Simulation summary

With rev-vdW-DF2//r2SCAN+rVV10, we obtain for the reaction Zr* + F* + HCOOH(g) → Zr(HCOO)* + HF(g) at a top Zr atom (originally bonded to 6 F; already out on the surface, 6.4 Å from its lattice site) on fluorinated (-111) surface of monoclinic ZrO2 with 18.0 F atoms per nm² (in a rebuilt form of the surface, 1.33 nm² cell) (remark: not checked against measurements; includes a rearrangement of the surface; the surface has many rebuilt forms, and lower ones may exist; the surface is metastable, as it has a lower form) a ligand uptake energy (negative = exothermic) of -0.08 eV.